Within PBEsol, BiZrLa (space group P4/nmm, tetragonal) is found to have a density of states N(E) averaged over approximately EF ± 0.4 eV of 1.001 states/eV per atom.
Within HISS, CdZn2S2Se (space group C222) (+1.5% biaxial strain in the (001) plane, other dimensions held) (remark: without LO-TO splitting) is found to have a highest phonon wavenumber at q = 0 (without LO–TO splitting) of 318 cm⁻¹.
Within r²SCAN, MgNi2IrB (space group P4/mmm, tetragonal) is found to have an enthalpy of formation of -0.33 eV/atom.
Ti2N2Se (space group P-3m1, trigonal) (lattice fixed to that of Hf2N2Se) was studied in AM05, where its density of states N(E) averaged over approximately EF ± 0.2 eV equals 0.252 states/eV per atom.
SiC (space group P3m1, trigonal) (+3% (11-20) biaxial strain, out-of-plane dimension fixed) was studied in HSEsol, where its minimum optical phonon frequency ω_min at the Γ point (imaginary modes negative) equals 167.3 cm⁻¹.
ordered Ge0.5SiSn0.5C (space group I-4m2, tetragonal) was studied in HSE06, where its bulk modulus B equals 135 GPa.
Within r²SCAN, MgLa3N (space group P4/mmm, tetragonal) (lattice fixed to that of La3ZnN) is found to have a room-temperature resistivity of 52.5 micro-ohm cm.
ZrTiHf2O8 (space group Immm) (on the lattice of ZrTiGe2O8) was studied in HSE06, where its calculated band gap equals 4.62 eV.
LuNi4Ga (space group F-43m) was studied in PET-OMat-S (machine-learned potential), where its GH equals 50.99 GPa, its Young's modulus (Voigt–Reuss–Hill average) equals 136.8 GPa, its stiffness matrix element C11 equals 196.6 GPa, its stiffness matrix element C12 equals 118.1 GPa, its stiffness matrix element C44 equals 60.77 GPa and its Hill-averaged Poisson ratio equals 0.342.
Within r2SCAN+SOC, Rh6NbV (space group P4/mmm, tetragonal) is found to have a mean atomic volume of 14.0 Å³/atom.
InGaPSb (space group P3m1) (+6.75% shear strain between [0001] and [1-100]) was studied in HSE06, where its calculated band gap equals 0.52 eV.
Au4Pd2La (space group I4/mmm, tetragonal) (lattice fixed to that of SrPd2Au4) was studied in WC, where its density of states N(E) averaged over approximately EF ± 0.2 eV equals 0.402 states/eV per atom.